Crystal & Symmetry & Case & Functional & Remark & Result \\
\hline
Pb2CdTe3 & Immm & neutral Cd vacancy, 30-atom cell, from the pure elements & r2SCAN+rVV10 & doubtful: it includes the strain energy of another functional's geometry & E$_{form}$ 1.81 eV \\
SrLa3Rh8 & R3m & neutral La vacancy (next to 1 La, 12 Rh and 3 Sr), 36-atom cell, from the pure elements & SevenNet-0 (machine-learned potential) & - & E$_{form}$ 2.41 eV \\
ScRhCu$_2$ & #123 & ruthenium dopant on a rhodium site, on 1 of 8 sublattice sites & r2SCAN+rVV10 & - & substitution energy E$_{sub}$ 0.86 eV \\
Mn$_2$CoB$_2$ & #65 & nickel dopant on a cobalt site, on 1 of 6 sublattice sites & SevenNet-0 (machine-learned potential) & - & substitution energy E$_{sub}$ 0.10 eV \\
MoCoNi$_2$Si$_5$ & #44 & - & r2SCAN+rVV10 & - & electronic DOS in a window of about ±0.2 eV centered on the Fermi energy 0.492 states/eV per atom \\
Sr$_2$Ag$_2$ZrS$_5$ & #12 & - & HISS & - & conduction-band effective mass 0.50 mₑ \\
ZrTi$_2$Fe$_2$Cu & #107 & - & r2SCAN meta-GGA & - & reflectance at 589 nm 53.71 %; real part of the complex refractive index at 589 nm 3.844; Im(ñ) at 589 nm 3.123; real part of the complex refractive index at 193 nm 0.955; Im(ñ) at 193 nm 2.446 \\
W2Mo13 & P-1 & (100) surface, 10.2 Å film & HSE06 hybrid DFT & - & electronic DOS in a window of about ±0.2 eV centered on the Fermi energy 0.522 states/eV per atom \\
TiRh2Al3 & - & (110) film, about 8 Å thick (on the ordered crystal's own axes) & HSE06 hybrid DFT & - & electronic DOS in a window of about ±0.2 eV centered on the Fermi energy 0.440 states/eV per atom \\
La$_3$Pt$_2$In$_3$(10$\bar{1}$0) & #189 & 6.7 Å thick layer & AM05 & - & workfunction 2.43 eV \\
Nb3Si2 & P4/mbm & Ca substituting for Nb (6-fold site), 1 in 18 & DFT-LDA & doubtful: it includes the strain energy of another functional's geometry & substitution energy E$_{sub}$ 1.29 eV \\
Sc$_5$C(11$\bar{2}$0) & #166 & 8.1 Å thick layer & r2SCAN meta-GGA & - & electronic DOS in a window of about ±0.2 eV centered on the Fermi energy 1.339 states/eV per atom \\
C15 GdNi$_2$ & - & - & PBEsol+SOC & - & electronic DOS in a window of about ±0.4 eV centered on the Fermi energy 0.716 states/eV per atom; largest single-site spin moment (m$_{max}$) 6.755 μB; maximum absolute local orbital moment 0.042 μB \\
Ga4NP2As & P3m1 & (11-20) surface, 3.7 Å film & r2SCAN+D3(BJ)+SOC & doubtful: it includes the strain energy of another functional's geometry & surface energy 0.49 J/m2 \\
cubic spinel ZnGa$_2$O$_4$ & - & cobalt dopant on a gallium site, on 1 of 8 sublattice sites & r2SCAN meta-GGA & - & lattice constant a 8.295 Å; average bond length at the dopant site (6 nearest neighbors) 1.934 Å; relative change in volume per atom -1.176 % \\
YAu2Ga2 & Cmme & - & r2SCAN+D3(BJ)+SOC & - & electronic DOS in a window of about ±0.4 eV centered on the Fermi energy 0.390 states/eV per atom \\